Within HSE06, tetragonal Mo3Pt2Cu3 (space group No. 115) is found to have a DOS within ~0.4 eV of EF of 0.424 states/eV per atom.

tetragonal HfPdCu (110) (space group No. 123) (d_slab = 9.5 Å) was studied in LDA (remark: doubtful: it includes the strain energy of another functional's geometry), where its γ_surf equals 1.9 J/m^2.